| formula | space group | system | theory | remark | highest-frequency Γ mode without LO–TO splitting [cm-1] |
|---|---|---|---|---|---|
| TiSSe | Pmn2_1 | on the lattice of SnSSe | rVV10 | without LO-TO splitting | 335 |
| LaCu4Pd | F-43m | - | PET-MAD-S 1.6 (machine-learned potential) | without LO-TO splitting | 260 |
| Ta2RuNiSn2 | I-42d | - | MACE-MPA-0 (machine-learned potential) | without LO-TO splitting | 231 |
| Li2HfCl6 | R-3 | -3% uniaxial strain along [11-20], other dimensions held | rVV10 | without LO-TO splitting | 328 |